{"compound": "hexagonal NNb", "space_group": "P-6m2", "system": "one added atom of germanium, on a N site, having kicked out the N atom", "method": "r2SCAN", "Ge Bader charge [e]": -0.38, "μ(Ge) [μ_B]": 0, "relaxation volume ΔV_rel [Å3]": 23.0, "closest Ge-N contact [Å]": 1.87, "closest Ge-Nb contact [Å]": 2.40}
{"compound": "α-Al2O3", "space_group": "R-3c", "system": "Ge on Al's site next to Y on Al's site, charge -1, atom: Ge with 6 O at 2.06 to 2.32 Å, part of the defect", "method": "r2SCAN", "net Bader charge on Ge in the ground state [e]": 1.36}
{"compound": "4H-CSi", "system": "vacancy-Ge pair (V_C–Ge_Si), 4H polytype, charge -2, on the C site with 4 Si at 1.89 Å and the Si site with 4 C at 1.89 to 1.90 Å, atom: Ge with 3 C at 2.00 to 2.04 Å and 1 Si at 2.55 Å, part of the defect", "method": "r2SCAN", "net Bader charge on Ge in the ground state [e]": 0.74}
{"compound": "Ge atom dissolved interstitially in amorphous TiB2", "system": "initially placed in the largest voids and relaxed, averaged over sites", "method": "r2SCAN", "remark": "a learned potential made the glass", "net atomic charge of Ge from Bader analysis, saddle point of the easiest hop [e]": -0.26, "volume of the Bader basin of Ge at the easiest hop's saddle [Å3]": 16.7, "magnetic moment on Ge at the transition state for the lowest-energy-barrier hop [μ_B]": 0, "shortest interatomic distance to Ge at the saddle point of the minimum-barrier jump [Å]": 2.09}
{"compound": "pristine p(2×2)-reconstructed Ge(100) with buckled dimers", "system": "surface Ge atom (bonded to 3 Ge, and to C of the adsorbate; 0.5 Å below the adsorbate-free surface's top heavy atom) beside intact adsorbed Pt(MeCp)Me3, areal coverage of 0.78 per square nanometer", "method": "r2SCAN on r2SCAN+rVV10 geometries", "remark": "partly dissociated, with a bond stretched by over 18%; at best metastable, as a reacted form is lower", "Ge Bader charge (ground state) [e]": 0.33, "Ge Bader charge (core-hole state, incl. hole charge) [e]": 0.03}
{"compound": "Ge atom dissolved interstitially in amorphous Cu50Ta50", "system": "initially placed in the largest voids and relaxed, averaged over sites", "method": "r2SCAN", "remark": "a learned potential made the glass", "Bader charge of Ge at its equilibrium site [e]": -0.58, "volume assigned to germanium at rest by Bader partitioning of the charge density [Å3]": 15.9, "on-site magnetic moment of germanium in its relaxed configuration [μ_B]": 0, "first-neighbour distance of the Ge atom at its local energy minimum [Å]": 2.32}